We ran HISS on an O vacancy with added H near the interface of amorphous Al2O3 on β-Ga2O3(-201) (1.1 Å into the β-Ga2O3 from interface 1) (remark: one site in one model; the passivant doesn't stay bonded at the defect; its depth differs with its charge; the same calculation in HSE06 missed its lab check) and found that its ε(+3/+1) − E_VBM(β-Ga₂O₃) is 2.98 eV.
We ran DD-PBE0 on HSE06 geometries on a pair made of H in an interstitial position and a Mg-on-Al substitution in corundum (Al₂O₃) (charge +1, spin 1/2, about C1 symmetry, nucleus: O with 4 Al at 1.87 to 2.03 Å, 2.46 Å from the atom with the most spin) (remark: this charge is never the stable one) and found that its isotropic part of the ¹⁷O hyperfine tensor is -20.7 MHz, its b(¹⁷O) in A∥ = a + 2b is -19.4 MHz, its ¹⁷O quadrupole coupling constant is -1.01 MHz and its atomic spin population (Voronoi partitioning) is 0.107 electrons.
When monoclinic (P21/c) HfO2 with La on 3.12% of the cation sites, Gd on 3.12% of the cation sites and compensating vacancies on 1.56% of the O sites (stress-free, one quasi-random Hf30LaGdO63 cell) is calculated with PBEsol, the average clamped static dielectric constant is 18.7, the lowest principal low-frequency permittivity at constant strain, electronic plus ionic is 15.7, the intermediate principal value of the clamped static dielectric tensor is 19.6 and the largest eigenvalue of the static dielectric tensor at fixed strain is 20.9.
When the aqueous cleavage of the Si-O bond of SiH-O at a corner of the cage Si4O6, whose other corners bear H (a cluster model of hydrogen silsesquioxane) by water (+3 explicit H2O, pure H2O, associative) is calculated with r2SCAN-D4/SMD//B3LYP-D4 (remark: this method missed its lab check; in ωB97M-V/SMD it lies below a neighboring minimum, so is no barrier from that side), the ΔG(TS2, 2 H transfers) vs. separated reactants at 25 °C is 33.6 kJ mol⁻¹ and the Gibbs free energy of the third transition state (Si–O cleavage with 2 H transfers) relative to the separated reactants at 25 °C is 36.3 kJ mol⁻¹.
We ran rev-vdW-DF2 on the InP(110)-supported Al_4 cluster (bare support) (most favorable adsorption geometry found, cluster unreacted with the surface) (remark: the same calculation in r2SCAN+rVV10 missed its lab check; may include a change of the surface itself; rests on an intact structure that is metastable against reacting with the surface; the flat form isn't level) and found that its binding energy per atom relative to isolated adatoms (positive = bound) is 0.39 eV, its detachment energy of one atom to an isolated adatom is 0.62 eV, its ΔE per atom relative to bulk metal is 0.51 eV, its average binding energy per atom of the supported cluster, free-atom reference (positive = bound) is 2.83 eV and its energy required to break up into separate 2- and 2-atom clusters on the surface is 1.15 eV.
When the product complex (PC) for the ligand exchange WCl₅(g) + Zn(C₂H₅)₂(g) → W(C₂H₅)Cl₄(g) + Zn(C₂H₅)Cl(g) (multiplicity: doublet) is calculated with PBE0-D3(BJ)//ωB97X-D3(BJ) (ωB97X-V for some structures) (remark: not checked against measurements; strong spin-orbit coupling is left out), the ΔH(298 K) relative to separated reactants is -148.9 kJ mol⁻¹.
We ran HISS + transition-state theory with a kT/h prefactor on an O vacancy near the interface of amorphous HfO2 on amorphous In3GaZn2O8 (6.0 Å into the amorphous HfO2 from interface 2, total charge +2, reaction: H in the O vacancy + H on a nearby anion → the vacancy + H2) (remark: one path at one site in one model; not checked against measurements) and found that its log10 of the ZPE-corrected forward rate constant in s⁻¹ at 125 °C is -11.6, its log10 of the ZPE-corrected forward rate constant in s⁻¹ at 400 °C is -1.3, its log10(k_reverse [s⁻¹]) at 125 °C, incl. ZPE is 6.5 and its log10(k_reverse [s⁻¹]) at 400 °C, incl. ZPE is 9.4.
We ran LAK on r2SCAN geometries on an O atom (bonded to 1 In, 1 Ga and 1 Zn; to 2 In, 1 Ga and 1 Zn without the defect; 1.60 Å from the defect) at interstitial H (charge -1; as a hydroxyl; nearest metals Ga at 2.3 Å, Zn at 2.5 Å, Zn at 2.6 Å, In at 3.0 Å and Zn at 3.1 Å) in a-InGaZnO₄ cooled at a rate of 3 × 10¹² K/s (remark: such values missed their lab check; a learned potential made the glass; it may ionize in a larger cell; metals trap two of the electrons, and in HSE06 such forms are almost never as stable as charge +1; the sign means little, as η is near 1) and found that its ¹⁷O quadrupolar coupling constant C_Q is -3.56 MHz.
When an O atom (bonded to 1 Ga and 3 Zn; 2.84 Å from the defect) at an O vacancy (charge 0; the missing O was bonded to 1 In, 1 Ga and 2 Zn; nearest metals Zn at 1.6 Å, Ga at 1.8 Å, Zn at 1.8 Å, In at 2.9 Å and Zn at 3.4 Å) in amorphous In-Ga-Zn oxide (In:Ga:Zn = 2:1:2) is calculated with r2SCAN (remark: not checked against measurements; a learned potential made the glass; with the core hole its sign may differ), the initial-state contribution to the O 1s binding energy shift from the average over O atoms in the defect-free film is -0.53 eV and the initial-state ΔBE(O 1s) vs. the same atom without the defect is -0.09 eV.
When a Ga atom (bonded to 4 O; to 5 O without the defect; 2.98 Å from the defect) at interstitial H (charge -1; as a hydroxyl; nearest metals Zn at 2.5 Å, In at 2.8 Å, In at 2.8 Å, Ga at 3.0 Å and Ga at 3.1 Å) in amorphous phase of In-Ga-Zn-O with 4:1:1 cation stoichiometry is calculated with HSE06 on r2SCAN geometries (remark: such values missed their lab check; a learned potential made the glass; it may ionize in a larger cell; metals trap two of the electrons, and in HSE06 such forms are almost never as stable as charge +1), the ⁷¹Ga quadrupolar coupling constant C_Q is 22.6 MHz.
We ran ωB97M-V//ωB97X-D3(BJ) on the gas-phase reaction SiCl3(CH2CH2CH3) + SiH(OSiH3)3 → Si(OSiH3)3(SiCl2(CH2CH2CH3)) + HCl (second reactant: a molecular model of a hydride; surface modeled: silica) (remark: not checked against measurements) and found that its 298 K reaction enthalpy is 105.4 kJ mol⁻¹, its reaction Gibbs energy ΔrG at 100 °C and 1 bar is 120.8 kJ mol⁻¹, its reaction Gibbs energy ΔrG at 200 °C and 1 bar is 125.1 kJ mol⁻¹, its reaction Gibbs energy ΔrG at 300 °C and 1 bar is 129.2 kJ mol⁻¹ and its reaction Gibbs energy ΔrG at 400 °C and 1 bar is 133.3 kJ mol⁻¹.
We ran ωB97M-V/SMD//B3LYP-D4 on the reaction in water in which ethaneperoxoic acid oxidizes the germanium cluster model GeH(GeH₃)F-H at its Ge–H bond (extra explicit H2O: 3, etchant: 1 M, path: alternative to the lowest found, mechanism: one-step oxidation) (remark: this method missed its lab check; probably too high, as this functional overestimates saddles with a long O-O bond; ωB97M-V's barriers for Ge and SiGe are far above those from measured etch rates) and found that its ΔG‡(25 °C, largest rise from reactants or any earlier minimum) is 139.4 kJ mol⁻¹.
When the band of the Al-Cl stretch of Cl bonded to Al and Ru (one mode per cell) at the reacting site after the step AlCl3 → AlCl2* + Cl* on uncovered (0001) face of ruthenium (lateral cell size 1.0 nm²) is calculated with r2SCAN+rVV10 (remark: such values missed their lab check in r2SCAN+rVV10; the product may have lower forms), the harmonic vibrational frequency is 353 cm-1.
We ran r2SCAN+rVV10 on a T-phase (P42/nmc) HfO₂ (101) film with 5 layers of metal ions and vacuum on both sides (indices based on a 3.6 × 3.6 × 5.2 Å unit cell, 1×2 in-plane supercell, no adsorbates) (remark: not checked against measurements; it may have no barrier to the lower form; only metastable) and found that its surface energy per unit area (mean of both faces) is 1.54 J/m^2, its excess energy over the monoclinic bulk crystal (space group P21/c) is 558.5 meV per cation, its E_rel with respect to the lowest minimum located for this film is 17 meV per cation and its absolute difference in E_vac between the top and bottom surfaces is 0.01 eV.
When a C atom (bonded to 3 H and N; one of 8 alike) of intact adsorbed Ti(NMe2)4 on amorphous Si₃N₄ bearing 4.3 NH₂ groups and 4.3 NH groups per square nanometer (areal coverage of 0.86 per square nanometer) is calculated with r2SCAN+rVV10 (remark: one small patch, and a learned potential made the glass; the surface is metastable, as it has a lower form; partly dissociated, with a bond stretched by over 18%; a bond of the surface opens), the minimum bond distance r_min(C–H) is 1.09 Å, the length of the longest carbon–hydrogen bond is 1.10 Å, the C-N bond distance is 1.45 Å and the height h above the top non-H atom of the adsorbate-free slab is 1.4 Å.
When H diffusion along the coincidence interface of Rh(111) with Al-terminated α-Al2O3(0001) (3:1 surface unit cells, twist angle 30°, in-plane strain in Al₂O₃ of -2.2% and -2.2%) is calculated with r2SCAN (remark: this method missed its lab check; an idealized interface; the cell's two interfaces act on each other across the thin layer), the diffusion activation energy along [-101], including any defect formation is 0.29 eV, the diffusion activation energy along [1-21], including any defect formation is 0.29 eV, the activation energy difference relative to bulk diffusion, along the easiest direction is -0.08 eV and the Qgb − Qv + E_seg (minimum over directions, E_seg < 0 for segregation) is -0.09 eV.
We ran HSE06 ΔSCF on r2SCAN+rVV10 geometries on a C atom (in a molecule with no bond to the surface; bonded to 3 H and N; one of 2 alike) of intact adsorbed HNMe2 on (101) surface of α-cristobalite SiO₂ with a single-silanol density of 4.9 nm⁻² (areal coverage of 0.61 per square nanometer) (remark: its lab check passed, but had no case like this) and found that its C 1s XPS peak position on a binding-energy scale zeroed at the adsorbate-free surface's vacuum level and calibrated with one measured line is 291.34 eV.
We ran PBEsol (partly with r2SCAN force constants) + T-matrix and Boltzmann transport on an In-on-C substitution in 4H-SiC (P6₃mc) (polytype 4H, site C_h, q = -1, N_def = 1E20 cm^-3, carrier scattering excluded, direction-averaged) (remark: the same calculation in r2SCAN missed its lab check on dopants that give free carriers; the defect's scattering is probably a little low; from a small supercell, whose images affect the defect strongly) and found that its relative decrease in lattice thermal conductivity κL at 300 K is 69 % and its extra thermal resistivity at T = 300 K is 5.3 m K/kW.
When H adatom on the Mo(321) surface with an initial C areal density of 7.2 nm⁻² (simulation cell of 1.11 nm² in the surface plane) is calculated with RPBE//rev-vdW-DF2 (remark: the same calculation in rev-vdW-DF2 missed its lab check on clean surfaces; the surface itself rearranges), the energy of formation from H₂(g) is -0.50 eV and the adsorption energy difference from the bare surface (positive if weaker) is 0.19 eV.
We ran r2SCAN on InGaZnO₄:Sc (R3m, 25% substitution on the Zn site, [Sc] = 3.1×10²¹ cm⁻³) (crystal with Ga and Zn in separate layers, periodic array of neutral dopants, at the undoped r2SCAN lattice, site symmetry 3m) (remark: not checked against measurements) and found that its average distance from Sc to its nearest neighbors is 2.002 Å, its min. NN distance of Sc is 2.000 Å, its longest Sc nearest-neighbor bond length is 2.009 Å, its off-centre displacement of scandium is 0.07 Å and its mean nearest-neighbour distance at the substitution site in the pristine host is 1.987 Å.
We ran transition-state theory on rev-vdW-DF2//r2SCAN+rVV10 (no better than guessing on published processes) on the initial uptake of tetrakis(dimethylamido)titanium after the inhibitor acetylacetone (enol) (100 Pa; a layer with a one-molecule gap in each cell wherever it stays) on bare Ru(0001) versus amorphous SiO2 with 4.1 OH per nm² (precursor at 10 Pa) (remark: this method missed its lab check on sticking probabilities; first steps on ideal surfaces, not a film's selectivity; one patch of a glass that a learned potential made; the slab has a lower form; this approach missed its lab check on selectivity; uptake on Ru(0001) may be too high; uptake on SiO2 may be too high) and found that its log10 of the ratio of the uptake rate on Ru(0001) to that on SiO₂ at 150 °C is -0.8, its log10 of the ratio of the uptake rate on Ru(0001) to that on SiO₂ at 250 °C is -2.3 and its log10 of the ratio of the uptake rate on Ru(0001) to that on SiO₂ at 350 °C is -2.1.
We ran r2SCAN on an In atom (bonded to 4 O and 1 H; to 5 O without the defect; 1.83 Å from the defect) at interstitial H (charge -1; as H on metal; nearest metals Zn at 1.7 Å, In at 1.8 Å, Zn at 2.6 Å, Ga at 3.2 Å and Zn at 3.2 Å) in amorphous In-Ga-Zn oxide (In:Ga:Zn = 1:1:4) (remark: not checked against measurements; a learned potential made the glass; usually not the lowest form at this charge; without the cell's charged background, about 0.2 eV higher per unit of positive charge; with the core hole its sign may differ) and found that its initial-state contribution to the In 1s binding energy shift from the average over In atoms in the defect-free film is -0.06 eV and its initial-state ΔBE(In 1s) vs. the same atom without the defect is -0.13 eV.
When a surface Al atom (bonded to 6 Ru and 3 Al, and to Cl of the adsorbate; level with the adsorbate-free surface's top heavy atom) beside reacted ClF3 (split into Cl (on Al and Ru), F (on Al and Ru) and 2 × F (on Al)) on clean RuAl(110) (areal coverage of 1.00 per square nanometer) is calculated with r2SCAN on r2SCAN+rVV10 geometries (remark: other products may be lower), the Bader charge on Al in the ground state is 1.90 e and the Q_Bader of Al (final state, incl. core-hole charge) is 0.62 e.
When a Sc-on-Al substitution in AlN (zero net charge) is calculated with HSE06 (partly with r2SCAN force constants) + T-matrix (remark: not checked against measurements), the phonon frequency at the scattering resonance is 5.3 THz.
We ran r2SCAN-D4//ωB97X-D3(BJ) on the gas-phase dissociative ionization e⁻ + PMe2(NCO) → PMe2⁺ + NCO + 2 e⁻ (remark: not checked against measurements) and found that its thermodynamic threshold (T = 0 K) is 11.74 eV.
When a C atom (bonded to H and 2 C, and to Ir of the surface; C-C 1.43 to 1.48 Å, C-surface Ir 2.28 Å) of intact adsorbed CpH on uncovered (111) face of iridium (areal coverage of 0.98 per square nanometer) is calculated with r2SCAN on r2SCAN+rVV10 geometries, the Bader charge on C in the ground state is -0.16 e, the Q_Bader of C (final state, incl. core-hole charge) is -1.16 e and the Bader electrons gained by the adsorbate upon core-hole creation (overestimates the charge transfer) is 0.85.
When a Si dangling bond (Si_3≡Si•) with added Cl near the HfO₂/Si(001) interface (0.7 Å inside the Si from interface 2, where its bottom (001) surface meets HfO₂) is calculated with HSE06 (remark: one site in one model; the passivant also bonds to other atoms), the net spin moment of the cell at charge 0 is 0.00 Bohr magnetons, the d(Cl–Si), shortest bond of the Cl atom, q = 0 is 2.139 Å and the intrinsic atomic orbital charge, Cl atom, q = 0 is -0.20 e.
We ran r2SCAN+rVV10//rev-vdW-DF2 on Al(CH₃CH(CH₂)CH₃)2Cl* → Al(CH₃CH(CH₂)CH₃)Cl* + CH₃CH(CH₂)CH₃* on the Al-terminated Al₃Ti(110) surface (remark: the same calculation in rev-vdW-DF2 missed its lab check; the saddle has no imaginary mode on a rigid slab) and found that its activation barrier relative to the adsorbed reactant is 0.14 eV and its transition-state energy relative to the gas-phase reactant is -1.43 eV.
We ran ωB97M-V//ωB97X-D3(BJ) on gaseous Zr(NEt2)2 (name: bis(diethylamido)zirconium) (remark: not checked against measurements; a ground state's spin is unsure; spin-contaminated; not a one-electron transition, so may not be a spectrum's first strong band) and found that its vertical ionization energy is 5.45 eV.
We ran rev-vdW-DF2 on the reaction Ni(tmeda)Cl2(g) + Si3H8(g) → NiSi2(s) + tmeda(g) + SiCl2(g) + 4 H2(g) (tmeda: tetramethylethylenediamine) (remark: this method missed its lab check, putting depositions too far uphill) and found that its reaction energy (electronic) is -1.15 eV, its Gibbs free energy of reaction at 200 °C and 1 bar partial pressure of each gas is -3.75 eV, its Gibbs free energy of reaction at 300 °C and 1 bar partial pressure of each gas is -4.23 eV and its Gibbs free energy of reaction at 400 °C and 1 bar partial pressure of each gas is -4.71 eV.
When rhodium interstitial in amorphous Ir₄₅Ta₅₅ (atom relaxed after insertion at the largest voids, unweighted mean over sites) is calculated with r2SCAN (remark: this method missed its lab check; a learned potential made the glass; single hops understate the barrier to diffusion), the minimum single-hop barrier is 1.47 eV.
When NO adsorbed on Pt(111) (simulation cell of 1.29 nm² in the surface plane) is calculated with rev-vdW-DF2, the φ (coverage 0.8 nm⁻²) is 6.00 eV, the Δq_Bader per adsorbate (mean, negative for electron gain) at 0.8 nm⁻² is -0.38 e, the φ (coverage 2.3 nm⁻²) is 6.11 eV, the Δq_Bader per adsorbate (mean, negative for electron gain) at 2.3 nm⁻² is -0.37 e, the φ (coverage 4.7 nm⁻²) is 6.16 eV and the Δq_Bader per adsorbate (mean, negative for electron gain) at 4.7 nm⁻² is -0.35 e.